DFT results

With rev-vdW-DF2, we obtain for NO adsorbed on Rh(111) precovered with 2.5 Me-amd per nm² (1.57 nm² cell, Me-amd: N,N'-dimethylacetamidinate) a shortest adsorbate-to-substrate N–Rh bond distance of 2.02 Å and a N–O bond length in the adsorbate of 1.23 Å. Calculations on an Al atom (in CH3Al; bonded to C, and to 2 N and Ga of the surface) of reacted AlMe3 (split into CH3Al (on Ga and N) and 2 × CH3 (on Ga)) on clean (10$\bar{1}$0) surface of GaN (coverage 1.01 per nm²) with r²SCAN+rVV10 (remark: other products may be lower) yield an Al–C bond length of 1.93 Å, a length of the Al-N bond to the substrate of 1.88 Å, a length of the Al-Ga bond to the substrate of 2.46 Å and a vertical distance above the highest heavy atom of the adsorbate-free surface of 1.3 Å. Calculations on an O atom (bonded to 4 Zn; 3.77 Å from the defect) at interstitial H (charge -1; as a hydroxyl; nearest metals In at 2.3 Å, Zn at 2.3 Å, Zn at 2.6 Å, In at 2.7 Å and In at 2.8 Å) in amorphous In-Ga-Zn oxide (In:Ga:Zn = 3:1:1) with r2SCAN meta-GGA (remark: not checked against measurements; a learned potential made the glass; it may ionize in a larger cell; metals trap two of the electrons, and in HSE06 such forms are almost never as stable as charge +1; without the cell's charged background, about 0.2 eV higher per unit of positive charge; with the core hole its sign may differ) yield an initial-state chemical shift of the O 1s binding energy from its mean in the defect-free film of 0.69 eV and an initial-state O 1s core-level binding energy shift relative to the same atom in the defect-free structure of 0.32 eV. Calculations on the Ca-H pair (Ca$_{Ga}$–H$_{i}$) in β-gallium oxide (C2/m, no. 12) (on the Ga site with 6 O neighbours at a mean 2.00 Å, net spin 1 μB at charge +1 and 0 μB at charge 0) with r²SCAN + one-dimensional multiphonon theory with HSE06 coupling (remark: one charge would lose its carrier to a band; the host also self-traps holes; from an extrapolated curve; such values missed their lab check badly, and real capture can be far faster) yield a direct NMP hole capture cross section, 300 K, charge state 0 of 2.1e-17 cm².